Simulation summary

Compound, Symmetry, Case, Functional, Remark, Result
RbH, Fm-3m, in the KH lattice, PBE, -, calculated E_g (direct) 2.784 eV
TiCoAgAl, P4mm, -, EAM (force field), doubtful: it relaxed to a cell whose proportions differ from the given one's by over 8%, lowest ω_opt(Γ) (< 0 if imaginary) 90.04 cm⁻¹
La2ScTiO6, P4/mmm, at a pressure of 4 GPa, RPBE, doubtful, maximum local spin moment 0.299 Bohr magnetons
NbTi2Si6, C222, -, BLYP, doubtful: it includes the strain energy of another functional's geometry, formation energy from the elements -0.22 eV/atom
zinc-blende Si0.5Ge0.5, -, -, GFN1-xTB (tight binding), -, bulk elastic modulus 76 GPa
TiPtSi, Pnma, "under biaxial strain of +3% in the (001) plane, other dimensions fixed", PBEsol, -, average nearest-neighbour interatomic distance 2.497 Å; shortest Ti–neighbor distance in the first coordination shell 2.661 Å; distance from titanium to the furthest atom in its first coordination sphere 3.422 Å
Mn6RuPtO2, P4/mmm, -, revTPSS, -, net magnetization 1.93 μB/atom
Na2Li2TeSe3, P3m1, -, PBEsol, doubtful: it includes the strain energy of another functional's geometry, formation energy from the elements -0.77 eV/atom
WPI, P-6m2, -, PET-OMat-S (machine-learned potential), doubtful: it includes the strain energy of another functional's geometry, formation energy from the elements 0.43 eV/atom
ZrSi4CGe4, R3m, -, PBE, -, electronic density of states near the Fermi level (within about 0.2 eV) 0.461 states/eV per atom
In2GeHfO7, Cm, -, PBE, -, electron effective mass m* 0.37 mₑ
InB3N4, P-6m2, -, HSE06, -, calculated bandgap energy 0.00 eV